Computed values

| Crystal | Case | Theory | Remark | Result |
|---|---|---|---|---|
| clean Ru(0001) | reaction HfCp2Me2 → C12H15Hf* + H* (by C-H scission; HfCp2Me2 = bis(cyclopentadienyl)dimethylhafnium) at a full inhibitor layer of butanal (bound by butanal → C4H7O* + ½ H2; 3.8 per nm²), surface cell area 1.57 nm² | r2SCAN+rVV10 | the inhibitors move aside, over an unknown barrier | reacting C-H distance at the transition state 1.57 Å; reacting H-Ru distance at the transition state 1.66 Å; reacting C-Ru distance at the transition state 2.10 Å |
| bare Cu(111) | reaction Ru(C6H6)(chd) → C12H13Ru* + H* (by C-H scission; Ru(C6H6)(chd) = (benzene)(1,3-cyclohexadiene)ruthenium) at a full inhibitor layer of butanethiol (bound by BuSH → C4H9S* + ½ H2; 6.1 per nm²), less one molecule per cell,, 1.48 nm² cell | r2SCAN+rVV10 | - | reacting C-H distance at the transition state 1.91 Å; reacting H-Cu distance at the transition state 1.62 Å; reacting C-Cu distance at the transition state 2.08 Å |
| bare W(110) | reaction ZrCp(NMe2)3 → C11H22N3Zr* + H* (by C-H scission; ZrCp(NMe2)3 = (cyclopentadienyl)tris(dimethylamido)zirconium) at a full inhibitor layer of (dimethylamino)trimethylsilane (bound by SiMe3(NMe2) → SiC5H14N* + ½ H2; 2.0 per nm²), 1.48 nm² cell | r2SCAN+rVV10 | - | reacting C-H distance at the transition state 1.74 Å; reacting H-W distance at the transition state 1.93 Å; reacting C-W distance at the transition state 2.90 Å |
| bare Pt(111) | reaction Ru(tmm)(CO)3 → C7H5O3Ru* + H* (by C-H scission; Ru(tmm)(CO)3 = tricarbonyl(trimethylenemethane)ruthenium) at a full inhibitor layer of pyridine (bound by pyridine → C5H4N* + ½ H2; 4.2 per nm²), 1.67 nm² cell | r2SCAN+rVV10 | the inhibitors move aside, over an unknown barrier | reacting C-H distance at the transition state 1.59 Å; reacting H-Pt distance at the transition state 1.61 Å; reacting C-Pt distance at the transition state 2.08 Å |
| (110) face of molybdenum with a half monolayer of atomic oxygen adsorbed in threefold hollow positions (2×1 periodicity) | reaction Hf(NMe2)4 → C8H23HfN4* + H* (by C-H scission, on the surface's metal atoms; Hf(NMe2)4 = tetrakis(dimethylamido)hafnium) at a full inhibitor layer of aniline (bound by aniline → C6H6N* + ½ H2; 3.9 per nm²), less one molecule per cell,, surface cell area 1.82 nm² | r2SCAN+rVV10 | - | reacting C-H distance at the transition state 1.64 Å; reacting H-Mo distance at the transition state 2.15 Å; reacting C-Mo distance at the transition state 3.33 Å |